DFT results

At the DFT-PBEsol level, Sn_3 cluster on the clean RuAl(110) surface (minimum-energy piled-up or vertical arrangement) shows a r_min(Sn-Sn) within the cluster of 2.84 Å, a minimum distance to surface Ru atoms of 2.56 Å, a Q_Bader of the cluster of 0.42 e, a Σm_Hirshfeld over the cluster atoms (spin only) of 0.6 Bohr magnetons and an E_adh, frozen free-cluster reference (positive = bound) of 6.19 eV.